Relaxed structures from a DFT study of N on O's site near the interface of amorphous Al2O3 on amorphous In3GaZn2O8

They can include metastable forms and reference structures, such as a clean host or a free molecule. Learned potentials proposed many of the starting structures, and made any amorphous part.

A periodic cell (Al52Ga10In30NO157Zn20, charge +3, net moment 2 μB), relaxed in r2SCAN:
270
Lattice="11 0 0 0 11 0 0 0 26.1985" pbc="T T T"
O 0.364 10.112 0.244
O 7.578 9.448 0.319
In 8.341 3.439 0.398
In 2.596 3.801 0.606
Zn 3.58 0.377 0.747
O 5.636 7.144 0.673
Zn 6.86 0.177 0.815
O 9.293 5.121 1.069
Ga 5.815 5.254 1.054
In 3.552 7.469 1.107
O 6.054 3.177 1.19
O 1.399 7.76 1.202
In 9.446 9.159 1.155
O 3.931 5.228 1.43
In 0.13 6.079 1.367
Zn 0.123 2.481 1.589
O 9.27 2.238 1.831
O 3.335 9.718 1.752
O 3.387 2.064 1.905
Zn 1.396 9.732 1.953
O 1.108 4.042 2.246
O 5.921 0.102 2.527
O 9.526 7.486 2.453
O 0.918 0.839 2.607
Zn 8.543 5.71 2.739
O 8.965 10.514 2.749
In 5.426 2.126 2.831
O 6.609 5.617 2.806
O 4.065 7.304 3.184
Ga 2.446 1.546 3.424
Zn 4.218 5.208 3.396
In 4.426 9.53 3.529
Ga 10.456 0.137 3.608
Zn 9.049 2.677 3.662
O 0.667 6.554 3.71
O 0.339 9.455 3.66
O 7.3 1.943 3.982
O 9.607 4.479 4.127
O 4.797 3.545 4.241
Ga 10.28 7.767 4.15
O 3.644 0.422 4.322
In 0.776 4.499 4.287
Zn 2.448 7.17 4.302
O 6.241 8.979 4.32
In 7.395 10.714 4.259
In 6.48 6.922 4.543
O 1.854 2.649 4.79
O 2.732 5.323 4.843
O 10.263 1.438 4.91
O 8.613 7.123 5.042
O 3.101 8.767 5.254
Zn 1.34 9.509 5.322
In 6.528 2.809 5.685
O 6.937 4.911 5.717
O 8.921 10.163 5.766
O 10.953 8.12 5.944
In 3.348 3.786 5.996
Zn 4.466 0.475 6.07
O 6.525 0.523 6.14
In 9.005 5.007 6.077
Zn 1.052 1.62 6.239
O 5.303 6.978 6.291
O 4.712 2.359 6.615
O 0.227 4.694 6.584
In 9.331 0.889 6.83
O 8.388 2.868 6.84
O 1.164 10.688 6.809
In 8.891 8.378 6.902
Zn 0.453 6.567 7.021
In 4.031 8.328 7.138
Zn 5.894 5.463 7.27
O 2.235 2.725 7.562
O 9.396 6.397 7.624
O 4.372 10.396 7.706
O 1.895 7.66 7.83
O 10.918 1.729 7.965
O 4.175 4.741 7.99
O 7.154 8.807 8.032
Ga 0.909 9.279 8.014
In 6.531 10.837 8.18
In 0.464 3.696 8.508
In 4.123 2.624 8.608
O 10.214 8.957 8.636
O 8.513 0.605 8.843
Zn 1.44 0.843 8.875
In 7.826 2.823 8.88
O 6.831 4.819 8.903
O 6.001 1.763 9.024
Zn 8.521 5.768 9.211
O 4.295 8.074 9.263
O 1.765 9.973 9.496
O 9.517 4.037 9.564
Zn 2.313 7.425 9.753
In 4.788 5.335 9.93
In 6.503 8.269 9.919
In 3.816 10.213 9.924
O 3.07 1.334 9.997
O 1.671 3.993 10.173
Ga 10.144 8.156 10.31
O 5.956 10.271 10.307
O 8.485 7.298 10.42
O 4.574 3.403 10.63
O 0.279 1.312 10.733
O 0.559 7.045 10.656
In 9.14 0.417 10.952
Zn 5.887 1.905 11.021
O 7.897 2.096 11.025
O 5.961 6.585 11.05
O 3.178 6.272 11.082
Ga 2.839 2.896 11.198
In 9.049 3.673 11.646
O 9.818 9.558 11.567
N 1.092 1.39 11.678
In 1.363 5.38 11.869
O 3.679 9.528 11.978
Zn 7.692 6.713 12.194
In 4.463 7.466 12.288
O 10.817 3.982 12.429
O 7.672 4.824 12.575
O 5.235 1.223 12.659
O 6.239 8.525 12.694
Zn 5.522 10.337 12.709
O 2.683 3.832 12.752
O 9.743 1.052 13.087
Ga 9.886 9.003 13.37
Ga 0.498 1.261 13.572
O 8.656 7.643 13.576
In 2.409 9.335 13.61
O 0.559 8.324 13.741
O 0.922 5.605 14.038
O 3.357 7.444 13.97
Ga 5.802 2.04 14.193
O 5.545 3.88 14.164
Al 10.901 4.197 14.186
Al 7.384 4.271 14.243
Zn 3.679 4.338 14.305
O 7.615 2.465 14.401
O 1.393 10.957 14.428
O 0.737 2.708 14.622
O 6.311 10.49 14.637
In 7.049 8.523 14.653
O 9.313 4.559 14.836
O 9.406 9.951 14.899
Al 0.664 7.045 14.974
In 8.934 1.055 15.209
O 7.163 5.705 15.344
O 3.01 9.34 15.66
O 5.145 1.557 15.895
O 3.953 5.714 15.864
Al 8.878 5.941 15.901
O 10.127 7.223 15.87
Al 3.572 7.586 15.854
O 5.533 7.66 15.945
O 2.905 3.474 16.175
O 1.851 6.877 16.221
Al 1.793 10.486 16.23
Al 6.03 0.047 16.285
Al 1.113 2.586 16.418
Al 5.664 5.824 16.393
Al 9.713 8.93 16.366
O 10.256 2.035 16.624
Al 2.255 5.15 16.64
O 8.005 8.469 16.64
O 7.699 0.394 16.8
O 1.95 1.107 16.837
O 0.525 4.283 16.798
Al 4.442 2.855 16.93
O 0.271 9.682 16.907
O 5.658 4.149 17.203
Al 9.703 3.54 17.423
O 5.42 9.818 17.384
O 8.812 5.106 17.452
Al 6.461 8.246 17.508
O 7.967 2.855 17.866
O 3.796 7.721 17.853
O 6.55 6.38 17.964
Al 7.196 4.438 18.106
O 2.553 10.239 18.176
Al 7.837 1.199 18.37
O 4.122 2.01 18.425
O 2.441 5.253 18.397
Al 4.033 9.371 18.369
Al 2.464 1.107 18.691
Al 0.803 9.597 18.654
O 1.349 2.575 18.751
Al 2.652 6.913 18.929
O 6.395 0.578 19.19
O 10.145 3.484 19.201
Al 1.099 4.338 19.201
O 1.286 7.976 19.157
O 6.764 8.532 19.254
O 10.114 9.081 19.253
O 9.279 0.858 19.359
O 0.763 0.2 19.537
Al 10.831 1.832 19.542
O 0.011 5.714 19.509
Al 7.171 6.799 19.69
O 7.461 4.744 19.866
Al 10.634 7.427 19.927
Al 4.997 1.541 19.951
Al 9.383 5.031 20.017
O 8.889 6.804 20.023
O 4.479 9.356 20.152
Al 6.331 9.983 20.318
Al 9.435 10.329 20.268
O 3.293 0.871 20.394
O 3.403 6.747 20.516
O 5.853 2.841 20.942
O 1.867 4.262 20.903
O 5.899 6.395 20.883
O 7.932 10.196 21.088
O 0.42 1.898 21.265
Al 6.085 4.647 21.323
Al 4.783 7.763 21.284
O 5.507 0.367 21.416
Al 0.927 0.178 21.452
Al 3.753 10.481 21.5
Al 2.935 5.487 21.65
O 0.115 7.427 21.643
O 2.047 9.811 21.563
O 9.748 4.66 21.719
O 10.386 10.392 21.735
O 6.125 8.785 21.973
Al 1.38 3.057 22.107
O 4.349 4.577 22.233
Al 6.425 1.696 22.26
Al 1.676 8.138 22.408
Al 0.108 5.753 22.568
O 3.604 8.234 22.591
O 8.117 2.167 22.682
Al 7.544 9.505 22.668
O 7.146 4.79 22.829
O 1.881 6.297 22.793
Al 8.711 3.897 22.935
O 2.776 2.382 23.007
O 0.656 4.038 23.31
O 3.941 10.868 23.336
O 0.977 0.416 23.44
Al 10.449 9.981 23.437
Al 4.136 3.387 23.532
O 8.981 8.861 23.493
O 7.032 0.002 23.63
O 5.579 2.355 23.699
Al 2.615 0.842 23.892
O 0.736 8.794 23.893
O 10.063 5.928 23.98
O 5.021 6.409 24.145
Al 8.378 1.264 24.237
Al 4.144 7.874 24.218
Al 6.569 5.718 24.253
Al 5.381 10.756 24.369
Al 9.302 7.377 24.494
O 9.794 0.272 24.584
O 9.275 3.437 24.583
O 5.398 9.056 24.843
Al 10.983 4.016 24.917
O 7.591 7.065 24.866
O 4.033 3.388 25.315
Al 0.467 0.675 25.362
O 2.831 8.059 25.372
O 2.293 0.707 25.578
Al 5.708 2.592 25.614
O 6.611 4.551 25.592
O 7.461 1.73 25.692
Al 1.035 8.436 25.655
O 0.354 2.413 25.831
Al 6.583 8.175 25.839
O 5.184 0.739 25.851
O 10.273 7.804 25.91
O 1.053 5.007 25.95

A periodic cell (Al52Ga10In30NO157Zn20, charge +1), relaxed in r2SCAN:
270
Lattice="11 0 0 0 11 0 0 0 26.1985" pbc="T T T"
O 0.347 10.047 0.23
O 7.573 9.449 0.3
In 8.287 3.432 0.465
In 2.591 3.732 0.656
O 5.601 7.153 0.678
Zn 6.899 0.194 0.815
Zn 3.612 0.325 0.757
O 9.266 5.098 1.082
Ga 5.791 5.256 1.061
In 3.513 7.439 1.094
In 9.43 9.099 1.137
O 6.026 3.155 1.195
O 1.357 7.7 1.174
O 3.906 5.203 1.412
In 0.121 5.999 1.416
Zn 0.107 2.378 1.647
O 3.319 9.666 1.748
O 9.245 2.19 1.823
O 3.362 2.003 1.92
Zn 1.381 9.698 1.945
O 1.098 3.941 2.281
O 9.498 7.438 2.418
O 5.913 0.067 2.495
O 0.914 0.747 2.63
O 8.941 10.467 2.715
In 5.396 2.087 2.848
O 6.589 5.596 2.79
Zn 8.528 5.657 2.781
O 4.025 7.252 3.158
Zn 4.191 5.185 3.389
Ga 2.431 1.482 3.462
In 4.414 9.471 3.529
Ga 10.417 0.053 3.64
O 0.62 6.449 3.647
O 0.302 9.371 3.614
Zn 9.023 2.612 3.674
O 7.251 1.911 3.968
O 9.57 4.428 4.114
Ga 10.25 7.687 4.118
O 4.774 3.539 4.227
O 3.693 0.386 4.308
In 0.741 4.39 4.346
Zn 2.389 7.107 4.253
O 6.231 8.926 4.314
In 7.385 10.677 4.261
In 6.466 6.856 4.567
O 10.188 1.412 4.845
O 1.856 2.554 4.843
O 2.681 5.28 4.817
O 8.586 7.062 4.997
O 3.07 8.693 5.194
Zn 1.303 9.41 5.277
In 6.543 2.748 5.721
O 6.93 4.854 5.729
O 8.968 10.13 5.704
O 10.935 8.024 5.883
In 3.395 3.817 6.005
Zn 4.508 0.417 6.079
In 8.997 4.923 6.103
O 6.567 0.495 6.151
O 5.241 6.844 6.259
Zn 1.296 1.536 6.442
O 4.7 2.315 6.605
O 0.168 4.634 6.561
O 1.155 10.594 6.737
In 9.417 0.855 6.817
O 8.427 2.825 6.817
In 8.886 8.345 6.851
Zn 0.422 6.496 7.035
In 3.991 8.229 7.088
Zn 5.935 5.421 7.349
O 2.242 2.906 7.533
O 9.387 6.383 7.596
O 4.446 10.25 7.609
O 1.846 7.611 7.786
O 0.01 1.628 7.981
O 4.212 4.71 8.019
O 7.144 8.745 7.95
Ga 0.88 9.246 7.972
In 6.581 10.793 8.214
In 4.083 2.565 8.617
In 0.485 3.617 8.576
O 10.167 8.967 8.579
O 8.546 0.613 8.806
In 7.849 2.77 8.87
O 6.911 4.743 8.885
O 6.002 1.735 9.041
Zn 8.545 5.742 9.198
O 4.282 7.984 9.184
Zn 1.274 0.676 9.287
O 9.555 4.023 9.528
O 3.123 1.053 9.608
O 1.728 9.691 9.567
Zn 2.119 7.617 9.796
In 6.414 8.108 9.789
In 3.844 10.13 9.842
In 4.421 5.305 10.01
O 1.716 4.152 10.167
Ga 10.017 8.217 10.282
O 5.969 10.123 10.277
O 8.388 7.292 10.388
O 0.376 7.055 10.642
O 0.296 1.541 10.729
O 4.354 3.297 10.661
In 9.389 0.579 11.023
Zn 5.856 1.958 11.006
O 7.921 2.116 11.022
O 5.818 6.472 11.016
O 3.019 6.491 11.101
Ga 2.581 2.923 11.366
In 9.041 3.731 11.596
O 9.784 9.591 11.562
N 1.43 1.436 11.745
In 1.282 5.525 11.885
O 3.746 9.539 11.974
Zn 7.623 6.774 12.197
In 4.448 7.481 12.311
O 10.79 4.08 12.413
O 7.725 4.888 12.619
Zn 5.617 10.296 12.599
O 5.344 1.2 12.651
O 6.285 8.419 12.711
O 2.73 4.15 12.756
O 9.832 1.085 13.145
Ga 0.651 1.38 13.426
Ga 9.919 9.037 13.356
O 8.718 7.648 13.577
In 2.453 9.473 13.608
O 0.607 8.419 13.776
O 3.357 7.537 14.004
O 0.843 5.699 14.064
Ga 5.857 2.058 14.172
O 5.586 3.901 14.184
Al 10.889 4.253 14.153
Al 7.426 4.3 14.268
Zn 3.741 4.463 14.293
O 7.66 2.497 14.417
O 1.411 0.055 14.473
O 0.755 2.802 14.617
O 6.314 10.464 14.61
In 7.113 8.535 14.656
O 9.345 4.567 14.925
O 9.395 9.953 14.901
Al 0.692 7.131 15.002
In 9.031 1.085 15.166
O 7.2 5.742 15.372
O 3.017 9.402 15.702
O 5.181 1.574 15.877
O 3.986 5.769 15.875
Al 8.913 5.985 15.94
O 10.157 7.273 15.919
Al 3.589 7.649 15.858
O 5.56 7.7 15.958
Al 6.07 0.06 16.245
O 2.941 3.516 16.176
O 1.878 6.904 16.248
Al 1.786 10.565 16.215
Al 1.134 2.627 16.368
Al 5.692 5.868 16.401
Al 9.724 8.978 16.383
O 10.295 2.068 16.621
Al 2.315 5.184 16.663
O 8.025 8.492 16.671
O 7.738 0.424 16.762
O 1.971 1.173 16.874
Al 4.477 2.877 16.906
O 0.281 9.747 16.919
O 0.594 4.284 16.957
O 5.68 4.183 17.197
Al 9.72 3.558 17.416
O 5.445 9.865 17.387
O 8.839 5.143 17.497
Al 6.47 8.283 17.514
O 7.981 2.885 17.85
O 3.818 7.77 17.87
O 6.561 6.41 17.976
Al 7.208 4.465 18.107
O 2.564 10.303 18.218
Al 7.862 1.221 18.336
O 4.167 2.054 18.422
O 2.501 5.289 18.422
Al 4.043 9.427 18.358
Al 2.508 1.169 18.702
Al 0.821 9.64 18.659
O 1.39 2.582 18.87
Al 2.669 6.956 18.936
Al 1.088 4.365 19.117
O 6.425 0.614 19.176
O 10.154 3.494 19.191
O 1.301 8.017 19.157
O 10.115 9.099 19.234
O 9.288 0.886 19.35
O 6.764 8.558 19.262
O 0.009 5.754 19.439
O 0.735 0.202 19.589
Al 10.847 1.857 19.574
Al 7.175 6.825 19.697
O 7.461 4.772 19.867
Al 10.638 7.449 19.899
Al 5.04 1.586 19.953
Al 9.396 5.052 19.967
O 8.893 6.828 20.029
O 4.488 9.396 20.151
Al 6.342 10.026 20.301
Al 9.457 10.357 20.253
O 3.326 0.925 20.395
O 3.392 6.788 20.539
O 1.81 4.326 20.921
O 5.898 6.424 20.892
O 5.878 2.873 20.964
O 7.946 10.218 21.068
O 0.394 1.903 21.314
Al 6.106 4.671 21.333
Al 4.784 7.8 21.286
O 5.537 0.407 21.4
Al 0.915 0.186 21.481
Al 3.77 10.537 21.481
O 9.802 4.648 21.645
O 0.13 7.436 21.617
O 2.068 9.842 21.574
Al 2.916 5.516 21.66
O 10.378 10.384 21.747
O 6.119 8.825 21.983
Al 1.351 3.095 22.104
O 4.334 4.598 22.236
Al 6.476 1.719 22.292
Al 1.676 8.154 22.401
Al 0.082 5.758 22.534
O 3.595 8.233 22.602
O 8.144 2.284 22.698
Al 7.533 9.572 22.656
O 7.156 4.853 22.846
O 1.849 6.304 22.824
O 2.745 2.408 23.022
Al 8.793 4.078 22.994
O 0.609 4.036 23.348
O 3.961 10.904 23.311
Al 10.412 9.974 23.444
O 0.987 0.407 23.456
Al 4.123 3.402 23.533
O 8.94 8.878 23.49
O 7.027 0.077 23.588
O 5.575 2.392 23.703
O 9.806 5.88 23.796
Al 2.626 0.848 23.891
O 0.71 8.789 23.878
O 4.976 6.405 24.175
Al 4.125 7.886 24.226
Al 8.492 1.449 24.258
Al 6.531 5.732 24.271
Al 9.225 7.366 24.45
Al 5.4 10.78 24.351
O 9.801 0.289 24.584
O 9.31 3.345 24.625
O 5.375 9.078 24.841
O 7.536 7.082 24.882
Al 0.042 3.826 24.979
O 4.004 3.366 25.322
Al 0.5 0.585 25.364
O 2.8 8.048 25.363
O 2.325 0.613 25.572
Al 5.692 2.582 25.613
O 6.593 4.559 25.605
Al 0.999 8.384 25.637
O 7.458 1.746 25.69
O 5.188 0.74 25.842
O 10.245 7.746 25.839
O 0.414 2.301 25.883
Al 6.544 8.194 25.853
O 1.015 4.921 25.978

A periodic cell (Al52Ga10In30NO157Zn20, charge -1), relaxed in r2SCAN:
270
Lattice="11 0 0 0 11 0 0 0 26.1985" pbc="T T T"
O 7.546 9.474 0.237
O 0.346 10.07 0.203
In 8.243 3.519 0.402
O 5.543 7.163 0.63
In 2.558 3.731 0.651
Zn 6.957 0.243 0.811
Zn 3.617 0.324 0.778
O 9.222 5.183 1.015
O 5.978 3.187 1.148
Ga 5.733 5.27 1.057
In 3.462 7.445 1.101
In 9.398 9.1 1.085
O 1.31 7.728 1.151
O 3.855 5.209 1.417
In 0.092 6.018 1.429
Zn 0.047 2.39 1.632
O 9.177 2.227 1.702
O 3.279 9.661 1.737
O 3.297 2.021 1.911
Zn 1.343 9.714 1.962
O 1.04 3.951 2.264
O 5.86 0.099 2.414
O 9.45 7.481 2.406
O 0.868 0.768 2.569
O 8.857 10.511 2.567
Zn 8.461 5.715 2.737
In 5.34 2.106 2.792
O 6.527 5.628 2.761
O 3.918 7.246 3.161
Zn 4.134 5.177 3.43
Ga 10.326 0.062 3.526
Ga 2.348 1.524 3.475
Zn 8.867 2.705 3.534
O 0.572 6.483 3.6
O 0.251 9.417 3.632
In 4.276 9.428 3.582
O 7.161 1.949 3.938
O 9.442 4.48 4.014
Ga 10.196 7.708 4.122
O 4.728 3.512 4.193
O 6.151 8.896 4.208
In 7.263 10.679 4.153
O 3.564 0.356 4.267
In 0.656 4.405 4.313
Zn 2.305 7.097 4.302
O 10.045 1.486 4.599
In 6.427 6.861 4.607
O 2.662 5.264 4.825
O 1.779 2.56 4.883
O 8.547 7.102 5.005
O 2.934 8.701 5.215
Zn 1.171 9.469 5.396
In 6.307 2.855 5.635
O 8.861 10.137 5.552
O 6.862 4.974 5.708
O 10.851 8.06 5.89
O 6.343 0.469 5.973
Zn 4.309 0.49 6.053
In 8.973 4.939 6.08
In 3.136 3.899 6.237
O 0.126 4.836 6.287
O 5.106 6.852 6.252
In 9.182 1.01 6.479
Zn 1.18 1.581 6.525
O 4.504 2.366 6.613
O 8.125 2.913 6.739
In 8.9 8.377 6.857
O 1.13 10.645 6.874
Zn 0.393 6.54 7.087
In 3.879 8.215 7.12
Zn 5.856 5.443 7.352
O 10.602 2.055 7.462
O 4.306 10.253 7.574
O 2.117 2.825 7.737
O 9.368 6.377 7.659
O 1.792 7.729 7.849
O 7.144 8.672 7.929
In 6.437 10.713 7.985
O 4.17 4.684 8.119
Ga 0.933 9.444 8.234
O 8.372 0.497 8.368
In 3.977 2.502 8.728
In 7.789 2.729 8.845
O 10.172 9.078 8.758
O 5.953 1.673 8.89
O 6.834 4.78 8.938
In 0.396 2.92 9.139
O 4.377 7.988 9.212
Zn 8.659 5.54 9.27
O 9.453 3.791 9.716
Zn 2.274 7.475 9.827
O 1.818 9.556 9.847
O 3.234 0.984 9.919
In 6.543 8.094 9.87
In 3.967 10.059 9.857
In 4.817 5.117 10.123
O 6.12 10.15 10.149
In 9.245 0.025 10.186
O 10.897 1.196 10.289
Ga 10.153 7.987 10.322
O 1.86 3.574 10.447
O 8.485 7.154 10.395
O 0.514 6.815 10.56
Zn 1.513 0.315 10.798
O 4.617 3.15 10.751
Zn 5.97 1.591 10.898
O 7.965 1.643 10.858
O 3.201 6.269 11.059
O 5.98 6.475 11.172
O 9.822 9.454 11.49
Ga 3.011 2.538 11.674
In 1.468 5.216 11.804
In 9.189 2.959 11.877
O 3.812 9.49 11.953
Zn 7.833 6.402 12.157
In 4.448 7.474 12.34
O 10.802 4.049 12.401
N 2.219 0.97 12.481
O 7.916 4.531 12.601
O 5.399 1.192 12.681
O 6.265 8.513 12.714
O 2.919 4 12.843
Zn 5.545 10.301 12.775
O 9.974 1.418 13.257
Ga 9.941 8.947 13.283
O 8.732 7.534 13.499
Ga 0.811 1.431 13.579
O 0.679 8.477 13.649
In 2.443 9.819 13.562
O 0.954 5.69 13.981
O 3.317 7.674 13.999
Al 10.951 4.279 14.122
Ga 5.92 2.043 14.195
O 5.679 3.888 14.251
Al 7.522 4.229 14.296
Zn 3.834 4.453 14.365
O 7.719 2.431 14.5
In 7.177 8.529 14.583
O 0.89 2.916 14.699
O 6.354 10.463 14.675
O 1.029 10.989 14.733
Al 0.845 7.171 14.844
O 9.346 9.892 14.801
O 9.445 4.543 15.016
In 9.178 1.064 15.192
O 7.27 5.733 15.345
O 3.037 9.514 15.692
O 4.034 5.823 15.843
O 10.267 7.286 15.782
Al 3.612 7.736 15.803
O 5.248 1.591 15.927
Al 8.982 6.039 15.915
O 5.613 7.733 15.934
O 1.919 6.951 16.208
Al 6.149 0.086 16.283
O 3.005 3.566 16.252
Al 9.785 8.954 16.288
Al 1.749 10.576 16.3
Al 1.206 2.673 16.435
Al 5.744 5.902 16.36
O 8.11 8.412 16.639
O 10.379 2.095 16.681
Al 2.377 5.251 16.658
O 7.838 0.406 16.79
O 2.045 1.203 16.909
Al 4.537 2.904 16.93
O 0.651 4.334 17.042
O 0.246 9.738 17.001
O 5.716 4.229 17.199
Al 9.765 3.623 17.365
O 5.497 9.885 17.402
O 8.884 5.216 17.503
Al 6.532 8.303 17.481
O 8.021 2.932 17.803
O 3.829 7.815 17.845
O 6.591 6.444 17.961
Al 7.252 4.514 18.08
Al 7.911 1.274 18.325
Al 4.065 9.463 18.331
O 2.562 10.314 18.251
O 4.205 2.095 18.448
O 2.541 5.352 18.422
Al 2.542 1.205 18.714
Al 0.811 9.662 18.719
O 1.425 2.62 18.882
Al 2.694 7.011 18.93
Al 1.096 4.418 19.052
O 6.462 0.663 19.159
O 10.172 3.538 19.167
O 1.314 8.041 19.191
O 6.81 8.592 19.242
O 10.134 9.132 19.33
O 9.302 0.946 19.378
O 0.024 5.798 19.444
O 0.736 0.245 19.608
Al 10.868 1.908 19.559
Al 7.193 6.857 19.682
O 7.476 4.792 19.85
Al 9.417 5.076 19.945
Al 10.641 7.478 19.923
Al 5.071 1.612 19.957
O 8.902 6.847 20.044
O 4.511 9.425 20.134
Al 6.362 10.058 20.268
Al 9.466 10.42 20.279
O 3.345 0.953 20.399
O 3.416 6.832 20.534
O 1.814 4.377 20.907
O 5.914 6.452 20.871
O 5.901 2.895 20.965
O 7.946 10.263 21.069
O 0.395 1.956 21.312
Al 6.123 4.696 21.305
Al 4.801 7.829 21.281
O 5.554 0.428 21.381
Al 0.914 0.241 21.498
Al 3.774 10.553 21.471
O 9.819 4.668 21.628
Al 2.926 5.555 21.638
O 0.123 7.468 21.64
O 2.057 9.882 21.563
O 10.37 10.458 21.777
O 6.133 8.841 21.973
Al 1.357 3.149 22.086
O 4.342 4.625 22.202
Al 6.485 1.734 22.295
Al 1.676 8.198 22.394
Al 0.092 5.788 22.526
O 3.598 8.296 22.584
Al 7.527 9.611 22.648
O 8.15 2.317 22.69
O 7.161 4.886 22.825
O 1.868 6.347 22.811
O 2.747 2.45 23
Al 8.802 4.123 22.976
O 0.624 4.086 23.344
O 3.965 10.949 23.292
O 1.002 0.46 23.456
Al 4.122 3.444 23.509
O 8.933 8.911 23.477
Al 10.401 10.006 23.455
O 7.01 0.108 23.574
O 5.567 2.428 23.683
O 9.783 5.904 23.766
Al 2.642 0.9 23.89
O 0.715 8.836 23.867
O 4.957 6.434 24.106
Al 6.51 5.766 24.239
Al 4.101 7.909 24.211
Al 8.515 1.51 24.256
Al 5.391 10.804 24.348
Al 9.197 7.389 24.422
O 9.806 0.331 24.584
O 9.323 3.372 24.601
O 5.343 9.1 24.822
O 7.507 7.117 24.851
Al 0.052 3.856 24.972
O 3.979 3.397 25.295
O 2.777 8.048 25.348
Al 0.523 0.612 25.36
O 2.344 0.633 25.567
Al 5.661 2.594 25.589
O 6.562 4.605 25.575
Al 0.985 8.414 25.627
O 7.438 1.792 25.65
O 5.169 0.771 25.822
O 10.224 7.78 25.793
Al 6.505 8.216 25.836
O 0.444 2.336 25.864
O 1 4.959 25.976
